Computed values

Calculations on the neutral Nᵢ defect in Ta₈Mo [I4/mmm] (27-atom supercell) with r2SCAN+SOC (remark: doubtful) yield a density of states within about 0.4 eV of the Fermi level of 1.014 states/eV per atom. Calculations on the Tl_In defect in NbIn [I4/mmm] (1/12 substitution) with DFT (PBEsol) yield a density of states within about 0.4 eV of the Fermi level of 0.629 states/eV per atom. With DFT (PBEsol), we obtain for the neutral V_Fe defect (6-fold site) in GdFe₅ [P6/mmm] (36-atom supercell) a density of states within about 0.4 eV of the Fermi level of 1.086 states/eV per atom, a spin polarisation near the Fermi level of -6.41 %, a net spin moment of the cell of 9.837 μB and a largest spin moment on one atom of 7.138 μB. With r2SCAN+D3(BJ)-ATM, we obtain for Mg₄YAg [Pmma] a density of states within about 0.4 eV of the Fermi level of 0.454 states/eV per atom.